DFT results

Compound, Space group, Functional, Theoretical E_g [eV]
rhombohedral BaMg2(AsO4)2, R-3, DFT-HSE06, 5.76
beta-HfNBr, -, DFT-HSE06, 2.78